MgNiO2 (P4/mmm), temperature: 300, mass of: Ni, mass: 24.3; Boltzmann equation in r2SCAN+U, with Ni's mass set to 24.3 (remark: without scattering by spins); b-axis lattice thermal conductivity κl at T = 300 K from Boltzmann transport theory in r2SCAN+U, with one element assigned a different mass 73.64 W/(m·K); c-axis lattice thermal conductivity at 300 K from the Boltzmann transport equation in r2SCAN+U with the atomic mass of one element modified 67.94 W/(m·K)
Bi3Ni2MnO3(PO4)3 (P-1, #2), temperature: 300, mass of: Bi, mass: 55.0; Boltzmann equation in r2SCAN+U, with Bi's mass set to 55 (remark: without scattering by spins); b-axis lattice thermal conductivity κl at T = 300 K from Boltzmann transport theory in r2SCAN+U, with one element assigned a different mass 3.54 W/(m·K); c-axis lattice thermal conductivity at 300 K from the Boltzmann transport equation in r2SCAN+U with the atomic mass of one element modified 3.80 W/(m·K)
dimanganese silicate (Fd-3m, #227), temperature: 300, mass of: Mn, mass: 27.0; Boltzmann equation in r2SCAN+U, with Mn's mass set to 27 (remark: without scattering by spins); b-axis lattice thermal conductivity κl at T = 300 K from Boltzmann transport theory in r2SCAN+U, with one element assigned a different mass 9.35 W/(m·K); c-axis lattice thermal conductivity at 300 K from the Boltzmann transport equation in r2SCAN+U with the atomic mass of one element modified 9.35 W/(m·K)
Zn3MnO4 (I-42m, #121), temperature: 300, mass of: Mn, mass: 65.4; Boltzmann equation in r2SCAN+U, with Mn's mass set to 65.4 (remark: without scattering by spins); b-axis lattice thermal conductivity κl at T = 300 K from Boltzmann transport theory in r2SCAN+U, with one element assigned a different mass 32.81 W/(m·K); c-axis lattice thermal conductivity at 300 K from the Boltzmann transport equation in r2SCAN+U with the atomic mass of one element modified 30.79 W/(m·K)
KFePtO4 (P2_1/m, #11), temperature: 300, mass of: Pt, mass: 55.0; Boltzmann equation in r2SCAN+U, with Pt's mass set to 55 (remark: without scattering by spins); b-axis lattice thermal conductivity κl at T = 300 K from Boltzmann transport theory in r2SCAN+U, with one element assigned a different mass 11.71 W/(m·K); c-axis lattice thermal conductivity at 300 K from the Boltzmann transport equation in r2SCAN+U with the atomic mass of one element modified 3.12 W/(m·K)
CsNiO2 (P-1), temperature: 300, mass of: Cs, mass: 39.0; Boltzmann equation in r2SCAN+U, with Cs's mass set to 39 (remark: without scattering by spins); b-axis lattice thermal conductivity κl at T = 300 K from Boltzmann transport theory in r2SCAN+U, with one element assigned a different mass 1.53 W/(m·K); c-axis lattice thermal conductivity at 300 K from the Boltzmann transport equation in r2SCAN+U with the atomic mass of one element modified 7.06 W/(m·K)
Ag4Mn3O8 (P41212), temperature: 300, mass of: Ag, mass: 9.0; Boltzmann equation in r2SCAN+U, with Ag's mass set to 9 (remark: without scattering by spins); b-axis lattice thermal conductivity κl at T = 300 K from Boltzmann transport theory in r2SCAN+U, with one element assigned a different mass 2.79 W/(m·K); c-axis lattice thermal conductivity at 300 K from the Boltzmann transport equation in r2SCAN+U with the atomic mass of one element modified 2.36 W/(m·K)
Ni2Cr2Ge2O9 (P-3c1, #165), temperature: 300, mass of: Cr, mass: 27.0; Boltzmann equation in r2SCAN+U, with Cr's mass set to 27 (remark: without scattering by spins); b-axis lattice thermal conductivity κl at T = 300 K from Boltzmann transport theory in r2SCAN+U, with one element assigned a different mass 18.93 W/(m·K); c-axis lattice thermal conductivity at 300 K from the Boltzmann transport equation in r2SCAN+U with the atomic mass of one element modified 21.37 W/(m·K)
Ni2SiO4 (Fd-3m), temperature: 300, mass of: Ni, mass: 24.3; Boltzmann equation in r2SCAN+U, with Ni's mass set to 24.3 (remark: without scattering by spins); b-axis lattice thermal conductivity κl at T = 300 K from Boltzmann transport theory in r2SCAN+U, with one element assigned a different mass 38.05 W/(m·K); c-axis lattice thermal conductivity at 300 K from the Boltzmann transport equation in r2SCAN+U with the atomic mass of one element modified 38.05 W/(m·K)
HfVO3 (R3c, #161), temperature: 300, mass of: Hf, mass: 51.0; Boltzmann equation in r2SCAN+U, with Hf's mass set to 51 (remark: without scattering by spins); b-axis lattice thermal conductivity κl at T = 300 K from Boltzmann transport theory in r2SCAN+U, with one element assigned a different mass 20.53 W/(m·K); c-axis lattice thermal conductivity at 300 K from the Boltzmann transport equation in r2SCAN+U with the atomic mass of one element modified 25.18 W/(m·K)
MoO(OH) (Pmn2_1, #31), temperature: 300, mass of: H, mass: 16.0; Boltzmann equation in r2SCAN+U, with H's mass set to 16 (remark: without scattering by spins); b-axis lattice thermal conductivity κl at T = 300 K from Boltzmann transport theory in r2SCAN+U, with one element assigned a different mass 24.97 W/(m·K); c-axis lattice thermal conductivity at 300 K from the Boltzmann transport equation in r2SCAN+U with the atomic mass of one element modified 28.33 W/(m·K)
mullite-type BiMn2O5, temperature: 300, mass of: Bi, mass: 137.3; Boltzmann equation in r2SCAN+U, with Bi's mass set to 137.3 (remark: without scattering by spins); b-axis lattice thermal conductivity κl at T = 300 K from Boltzmann transport theory in r2SCAN+U, with one element assigned a different mass 5.70 W/(m·K); c-axis lattice thermal conductivity at 300 K from the Boltzmann transport equation in r2SCAN+U with the atomic mass of one element modified 6.83 W/(m·K)
V2SiO4 (Fd-3m), temperature: 300, mass of: Si, mass: 72.6; Boltzmann equation in r2SCAN+U, with Si's mass set to 72.6 (remark: without scattering by spins); b-axis lattice thermal conductivity κl at T = 300 K from Boltzmann transport theory in r2SCAN+U, with one element assigned a different mass 35.58 W/(m·K); c-axis lattice thermal conductivity at 300 K from the Boltzmann transport equation in r2SCAN+U with the atomic mass of one element modified 35.58 W/(m·K)
MnInAsO6 (P312, #149), temperature: 300, mass of: In, mass: 45.0; Boltzmann equation in r2SCAN+U, with In's mass set to 45 (remark: without scattering by spins); b-axis lattice thermal conductivity κl at T = 300 K from Boltzmann transport theory in r2SCAN+U, with one element assigned a different mass 25.81 W/(m·K); c-axis lattice thermal conductivity at 300 K from the Boltzmann transport equation in r2SCAN+U with the atomic mass of one element modified 15.90 W/(m·K)
Ca2CuNi2V3O12 (P2_1/c, #14), temperature: 300, mass of: Cu, mass: 107.9; Boltzmann equation in r2SCAN+U, with Cu's mass set to 107.9 (remark: without scattering by spins); b-axis lattice thermal conductivity κl at T = 300 K from Boltzmann transport theory in r2SCAN+U, with one element assigned a different mass 1.67 W/(m·K); c-axis lattice thermal conductivity at 300 K from the Boltzmann transport equation in r2SCAN+U with the atomic mass of one element modified 2.04 W/(m·K)
Fe2VF6 (P42/mnm), temperature: 300, grain: 50, mass of: V, mass: 184.0; Boltzmann equation in r2SCAN+U, with V's mass set to 184 (remark: without scattering by spins); b-axis lattice thermal conductivity κl at T = 300 K from Boltzmann transport theory in r2SCAN+U, with one element assigned a different mass 6.44 W/(m·K); c-axis lattice thermal conductivity at 300 K from the Boltzmann transport equation in r2SCAN+U with the atomic mass of one element modified 7.14 W/(m·K); average lattice thermal conductivity for a grain size of 50 nm at 300 K (BTE, r2SCAN+U, atomic mass of one element changed) 3.76 W/(m·K)
RbCrV3O8 (Cm, #8), temperature: 300, mass of: Cr, mass: 114.8; Boltzmann equation in r2SCAN+U, with Cr's mass set to 114.8 (remark: without scattering by spins); b-axis lattice thermal conductivity κl at T = 300 K from Boltzmann transport theory in r2SCAN+U, with one element assigned a different mass 13.40 W/(m·K); c-axis lattice thermal conductivity at 300 K from the Boltzmann transport equation in r2SCAN+U with the atomic mass of one element modified 4.72 W/(m·K)